When monoclinic Fe5Ga (C2/m) is calculated with r²SCAN, the total magnetic moment per atom is 2.10 μB/atom.
We ran r²SCAN on rhombohedral AuSn2P (R-3m) and found that its total magnetic moment per atom is 0.00 μB/atom.